When an Y_Zr–V_O pair at the 180° domain wall lying in the (100) plane of the polar o-phase (Pca2₁) of ZrO2 (with the tetragonal pattern reversed and the polar layers in register, charge +1, defect at (0, 0, 0) and (-0.25, -0.25, 0.25) of the non-polar parent's cell, 3-fold O site, one defect per 51 Å² of wall) is calculated with r2SCAN+rVV10, the shortest Y bond length at the most stable site at the domain wall is 2.18 Å, the Bader charge of Y at its most stable site at the domain wall is 2.23 e, the shortest bond distance around Y in the more stable domain is 2.19 Å and the Bader atomic charge of Y in the domain where it is most stable is 2.22 e. When Hf-site Y at the (011) head-to-tail 90° domain boundary in ferroelectric Pca21 HfO2 (b↔c twin, operation (a,c,b), charge state -1, defect at (0, 0, 0) in the nonpolar parent cell, one defect per 74 Å² of domain wall) is calculated with r2SCAN+rVV10, the shortest Y bond length at the most stable site at the domain wall is 2.14 Å, the Bader charge of Y at its most stable site at the domain wall is 2.25 e, the shortest bond distance around Y in the more stable domain is 2.14 Å and the Bader atomic charge of Y in the domain where it is most stable is 2.24 e.